Computed values

We ran band alignment (HSE06, as a correction to r2SCAN) on a (11$\bar{2}$0)-oriented surface of rhombohedral zinc orthogermanate (space group R$\bar{3}$) (remark: about 0.8 eV less on a face of like energy) and found that its HSE06 VBO for holes coming from GaN is 2.69 eV.